Simulation summary

| Formula | Space group | System | Method | PL FWHM (300 K, hole capture, initial charge -1) [eV] |
|---|---|---|---|---|
| Sr3P4 | Fdd2 | S on P's site, site 16b at 0.09 0.17 0.99 | r²SCAN+rVV10 with HSE06 band edges | 0.29 |